Simulation summary

| formula | symmetry | case | functional | result |
|---|---|---|---|---|
| RuRh5Al6 | Immm | (001) surface, 18.9 Å film | MGGAC | density of states within about 0.2 eV of the Fermi level 0.260 states/eV per atom |
| Pt2PdIn4 | R-3m | - | r2SCAN+rVV10 | density of states within about 0.2 eV of the Fermi level 0.425 states/eV per atom |
| Co5Ni2 | - | film with its surfaces parallel to the (001) planes, thickness ≈ 11 Å, indexed as {210} in the underlying cubic cell, Ru substituted for the outermost Co | AM05 | density of states within about 0.2 eV of the Fermi level 1.238 states/eV per atom; spin polarisation near the Fermi level -26.13 %; largest spin moment on one atom 1.630 μB |
| WCr3 | Fm-3m | (110) surface, 4.1 Å film | r2SCAN | density of states within about 0.2 eV of the Fermi level 1.146 states/eV per atom |
| LaIrIn2 | Cmcm | (0 0 1) slab, 16.3 Å thick | LDA | density of states within about 0.2 eV of the Fermi level 0.587 states/eV per atom |
| YbZnPb | P6_3mc | (10-10) slab, 8.1 Å thick | HSE06 | density of states within about 0.2 eV of the Fermi level 0.534 states/eV per atom |
| LaBr2 (lanthanum dibromide) | R3m | two-dimensional structure, 4 ML | BEEF-vdW | density of states within about 0.2 eV of the Fermi level 1.603 states/eV per atom |
| Ag3Al7 | - | film with its surfaces parallel to the (110) planes, ~12 Å thick ({551} of the parent cubic lattice) | r2SCAN | density of states within about 0.2 eV of the Fermi level 0.361 states/eV per atom |
| Nb2Se | P4/nmm | sheet, 1 layer | LDA | density of states within about 0.2 eV of the Fermi level 0.709 states/eV per atom |
| SrRu2Ge2 | Fddd | (0 1 0) slab, 7.8 Å thick | r2SCAN+SOC | density of states within about 0.2 eV of the Fermi level 0.645 states/eV per atom |
| Cs2NbCl4I2 | I4/mmm | (1 0 0) slab, 3.9 Å thick | r2SCAN | density of states within about 0.2 eV of the Fermi level 1.480 states/eV per atom |
| Te (tellurium) | Pm-3m | - | HSE06 | density of states within about 0.2 eV of the Fermi level 0.533 states/eV per atom; mean Fermi velocity 16.79 10⁵ m/s |